Simulation summary

Al in Fm-3m, Al-site Sn at the energy barrier top for 1/6[11-2] shear on (111)
functional: PBEsol on r²SCAN geometries
remark: not checked against measurements
E_seg at the site nearest the fault plane, negative for binding: -0.140 eV

F_Co defect 3.0 Å beneath the Co/Si-terminated (100) surface of CoSi, F relaxes off the site
functional: rev-vdW-DF2
remark: this method missed its lab check on pure metals
E_segr from a like site at 4.3 Å depth to this site (negative if exothermic): -0.58 eV

InN in P63mc, (0001) intrinsic stacking fault of type I2 with an He interstitial, charge 0
functional: DFT-r2SCAN
remark: not checked against measurements
defect–fault interaction energy at the energetically preferred fault site, negative if attractive: 0.384 eV
segregation energy at the lowest-energy site near the fault (negative = bound): -0.001 eV

Ir in Fm-3m, Ir-site In at the energy barrier top for 1/6[11-2] shear on (111)
functional: DFT-r2SCAN
remark: not checked against measurements
E_seg at the site nearest the fault plane, negative for binding: -0.314 eV
change in fault energy per 1% of sites, estimated for a dilute random solid solution: -15.3 mJ/m²

Pt in Fm-3m, substitutional Sc on the Pt site at the (111) intrinsic stacking fault
functional: PBEsol on r²SCAN geometries
remark: not checked against measurements
E_seg at the site nearest the fault plane, negative for binding: -0.095 eV
segregation energy at the lowest-energy site near the fault (negative = bound): -0.114 eV

SiC in P63mc, substitutional V on the Si site at the (3,1) single Shockley stacking fault on the (0001) plane, 4H polytype, Zhdanov numbers counted towards the Si face, charge +1
functional: HSE06 on r²SCAN geometries (VASP)
remark: not checked against measurements; uncertain by about 0.005 eV from the potential step across the fault
energy change on moving the guest from a bulk cubic site on its lower-energy side of the polar fault to the site nearest the fault plane (negative if bound): 0.030 eV
energy change on moving the guest from a bulk cubic site on its lower-energy side of the polar fault to the lowest-energy site near the fault (negative if bound): 0.007 eV

Nb in Im-3m, Nb-site Mo at the energy barrier top for 1/2[1-11] shear on (110)
functional: PBEsol on r²SCAN geometries
remark: not checked against measurements
E_seg at the site nearest the fault plane, negative for binding: 0.208 eV
segregation energy at the lowest-energy site near the fault (negative = bound): -0.003 eV

Ru in P63/mmc, substitutional Ti solute on the Ru site at the (0001) growth fault (I1)
functional: PBEsol on r²SCAN geometries
remark: not checked against measurements
E_seg at the site nearest the fault plane, negative for binding: -0.157 eV

BN in F-43m, Si solute atom at an B lattice site, coherent TB on (111),, a rotation twin, charge +1
functional: PBEsol on r²SCAN geometries
remark: not checked against measurements
dopant segregation energy at the site closest to the fault plane, taken from the side of the polar fault with the lower dopant energy, negative values meaning segregation is favored: -0.032 eV
minimum segregation energy over sites near the planar fault, for the side of the polar fault on which the defect has the lower energy, negative if bound to the fault: -0.125 eV

GaAs in F-43m, As-site Si at the (111) ESF, charge -1
functional: HSE06 on r²SCAN geometries (VASP)
remark: not checked against measurements; uncertain by about 0.005 eV from the potential step across the fault
dopant segregation energy at the site closest to the fault plane, taken from the side of the polar fault with the lower dopant energy, negative values meaning segregation is favored: 0.008 eV
minimum segregation energy over sites near the planar fault, for the side of the polar fault on which the defect has the lower energy, negative if bound to the fault: 0.005 eV

Cu in Fm-3m, He in an interstitial site at the intrinsic (111) stacking fault
functional: PBEsol on r²SCAN geometries
remark: not checked against measurements
defect–fault interaction energy at the energetically preferred fault site, negative if attractive: -0.050 eV

AlN in P63mc, substitutional Sn solute on the N site at the (0001) growth fault (I1), charge -1
functional: DFT-r2SCAN
remark: not checked against measurements
dopant segregation energy at the site closest to the fault plane, taken from the side of the polar fault with the lower dopant energy, negative values meaning segregation is favored: -0.282 eV

AlRu in Pm-3m, substitutional Si on the Ru sublattice at an anti-phase boundary on (110), with a shift of 1/2[1-11], after sliding sideways from the ideal structure
functional: PBEsol on r²SCAN geometries
remark: not checked against measurements; the reference site may not be converged
E_seg at the site nearest the fault plane, negative for binding: -0.206 eV

NiAl in Pm-3m, Ge on Al's site at the antiphase boundary on (110), with a shift of 1/2[1-11], after sliding sideways from the ideal structure
functional: PBEsol on r²SCAN geometries
remark: not checked against measurements
E_seg at the site nearest the fault plane, negative for binding: -0.299 eV

GaN in F-43m, substitutional Ti on the Ga site at the (111) intrinsic stacking fault, charge +1
functional: PBEsol on r²SCAN geometries
remark: not checked against measurements
dopant segregation energy at the site closest to the fault plane, taken from the side of the polar fault with the lower dopant energy, negative values meaning segregation is favored: 0.036 eV
minimum segregation energy over sites near the planar fault, for the side of the polar fault on which the defect has the lower energy, negative if bound to the fault: -0.017 eV

InAs in F-43m, Zn on In's site at the coherent twin boundary on (111), a rotation twin, charge -1
functional: PBEsol on r²SCAN geometries
remark: not checked against measurements
dopant segregation energy at the site closest to the fault plane, taken from the side of the polar fault with the lower dopant energy, negative values meaning segregation is favored: 0.021 eV
minimum segregation energy over sites near the planar fault, for the side of the polar fault on which the defect has the lower energy, negative if bound to the fault: 0.000 eV